Simulation summary

At the HSE06 level, the (100) surface of Pd2Au6Al [C2/m] (7.0 Å film) shows a work function Φ of 4.88 eV.
According to PBEsol, a (100) slab of orthorhombic Sc-Zn compound Sc2Zn [Pnma] (6.1 Å thick film) has a work function Φ of 2.95 eV.
At the HSE06 level, a (010) slab of orthorhombic Co-Ga-Al compound Co6GaAl5 [Cmmm] (6.0 Å thick film) shows a work function Φ of 4.69 eV.
According to LDA, the (10-10) surface of IrPt2 [P-3m1] (12.0 Å film) has a work function Φ of 5.79 eV.